First-principles data

Formula  Space group  Case  Theory  Result
GaAs$_{0.927}$N$_{0.073}$  F$\bar{4}$3m  statistically disordered mixed crystal  r²SCAN  volume 21.7 Å³/atom
N1 O3 Sr2 Ta1  Cmcm  neutral $\mathrm{Vac_{N}}$ defect, in the nitrogen-rich limit  r²SCAN  formation energy 3.60 eV
Zr-Co-Ir-Cu compound Zr$_8$Co$_2$IrCu  C222  (001) surface, 2 Zr termination above Zr  r²SCAN  electron work function 3.42 eV
iron phosphide Fe$_3$P  I$\bar{4}$  neutral $\mathrm{Vac_{P}}$ defect, in the phosphorus-rich limit  r²SCAN  formation energy of the unrelaxed defect 2.64 eV; change in net magnetisation 2.4 Bohr magnetons